1. CaB4S7 [Pmn21], La(Ca): r2SCAN with HSE06 band edges (remark: further charges may be stable) transition level (+/-) above E_v 2.75 eV, transition level (+/-) below E_c 1.03 eV
2. sapphire (Al2O3), Cl(O)–Zn(Al): HSE06 (remark: at or just beyond a band edge in HSE06) transition level (0/2-) above E_v 8.10 eV, transition level (0/2-) below E_c 0.00 eV
3. Bi(HSeO3)(SeO3) [Cc], H(i): r2SCAN+rVV10 with HSE06 band edges transition level (+/-) above E_v 2.85 eV, transition level (+/-) below E_c 2.03 eV
4. beta-NaFeO2-type CdGeN2, H(i): HSE06 donor level (+/0) above E_v 2.25 eV, donor level (+/0) below E_c 0.02 eV